Simulation summary

formula  system  method  remark  ⁶⁷Zn quadrupolar coupling constant C_Q [MHz]
a-InGaZnO$_{4}$ (low density, 5.53 g/cc)  Zn atom (bonded to 5 O; to 4 O without the defect; 3.19 Å from the defect) at an O vacancy holding two H (charge 0; as two H on metals; the missing O was bonded to 1 In, 1 Ga and 1 Zn; nearest metals Zn at 2.6 Å, In at 2.6 Å, Ga at 2.7 Å, Zn at 2.9 Å and Zn at 3.2 Å)  LAK on r²SCAN geometries  such values missed their lab check; a learned potential made the glass  13.2